First-principles data

Task: estimate the GGA-PBE result for PdPtGe2 [Pmc21] (remark: doubtful: it includes the strain energy of another functional's geometry).
Answer: energy relative to the P4mm structure -68.99 meV/atom

Task: estimate the GGA-PBE result for InGaS3 [Cm] (lattice fixed to that of InGaSe3).
Answer: mean electron effective mass 0.23 electron masses